With r2SCAN+SOC, we obtain for H(i)^0 in PdPt6Mg in Fm-3m (32-atom cell, chemical potentials of the pure elements) a ΔEf of 0.5 eV.
With optB88-vdW, we obtain for Zn(Te)^0 (site 3 of 4) in Zn2Cd5Se3Te4 in P1 (28-atom cell, chemical potentials of the pure elements) (remark: doubtful: it includes the strain energy of another functional's geometry) a ΔEf of 2.3 eV.
With DFT-LDA, we obtain for Ca(i)^0 in Ca5Si2Bi in Fmmm (32-atom cell, chemical potentials of the pure elements) (remark: doubtful: it includes the strain energy of another functional's geometry) a ΔEf of 2.2 eV.
With HSE06 hybrid DFT, we obtain for a neutral Ni vacancy (next to 2 Ag, 1 Au, 3 In and 4 Ni) in Ni6AuAg3In2 in P3m1 (36-atom cell, from the pure elements) (remark: doubtful: it includes the strain energy of another functional's geometry) a ΔEf of 0.4 eV.
Calculations on V(Mo)^0 in CoMoGe4 in Pmc2_1 (24-atom cell, chemical potentials of the pure elements) with DFT-LDA (remark: doubtful: it includes the strain energy of another functional's geometry) yield a ΔEf of 1.7 eV.
With DFT-LDA, we obtain for a neutral Bi-on-Na antisite (site 2 of 2) in Na4Ag2SbBi in Amm2 (32-atom cell, from the pure elements) (remark: doubtful: it includes the strain energy of another functional's geometry) a ΔEf of 1.2 eV.
With r2SCAN+SOC, we obtain for V(Pd)^0 (site 3 of 7) in Ag3Pd13 in Amm2 (Pd-rich case, periodic cell with 32 atoms) (remark: doubtful: it includes the strain energy of another functional's geometry) a ΔEf of 1.3 eV.
Calculations on a neutral Na vacancy in NaLi2LaBi2 in C2/m (24-atom cell, from the pure elements) with SCAN+rVV10 (remark: doubtful: it includes the strain energy of another functional's geometry) yield a ΔEf of 1.1 eV.
With optB88-vdW, we obtain for a neutral Zn vacancy (site 2 of 3) in Cd3Zn3S2Se4 in Pm (24-atom cell, from the pure elements) (remark: doubtful: it includes the strain energy of another functional's geometry) a ΔEf of 3.0 eV.
Calculations on V(Ag)^0 (site 4 of 4) in AlAg in I4mm (Al-rich case, periodic cell with 24 atoms) with r2SCAN+D3(BJ) yield a ΔEf of 0.8 eV.
With r2SCAN meta-GGA, we obtain for V(Ti)^0 in titanium aluminide (TiAl) in I4_1/amd (Ti-rich case, periodic cell with 36 atoms) a ΔEf of 3.1 eV.
With r2SCAN+SOC, we obtain for Si(i)^0 in NbZrSi2As2 in P4mm (24-atom cell, chemical potentials of the pure elements) a ΔEf of 2.9 eV.